First-principles data

HSE06 on r2SCAN geometries predicts that an O atom (of a hydroxyl; neighbours Zn at 1.99 Å (which has 4 O), Zn at 2.01 Å (4 O), Zn at 2.04 Å (4 O); H at 1.028 Å; 1.03 Å from the defect) at interstitial H (charge -1; as a hydroxyl; nearest metals Zn at 2.2 Å, Zn at 2.3 Å, Zn at 2.4 Å, Zn at 2.5 Å and Zn at 2.8 Å) in amorphous gallium-zinc oxide (1:1 Ga:Zn) (remark: such values missed their lab check; a learned potential made the glass; metals trap two of the electrons; includes a lasting rearrangement of the glass) has a C_Q(¹⁷O) of -2.80 MHz and a quadrupolar asymmetry of 0.89.
PBEsol on rescaled r2SCAN geometries gives the V-C pair (V on Cu's site and interstitial C) in Cu (Fm-3m) (108-site supercell) (remark: not checked against measurements) an E$_{bind}$ for the most energetically favourable geometry found (positive if bound) of 1.157 eV.